DFT results

half-Heusler BiMgLi [#216] by r²SCAN+rVV10 -> cell volume per atom 25.5 Å³ per atom